With SevenNet-l3i5 (machine-learned potential), we obtain for V3In intermetallic (Cmmm) (remark: doubtful: the cell is unstable against strain in DFT) a bulk modulus of 168 GPa.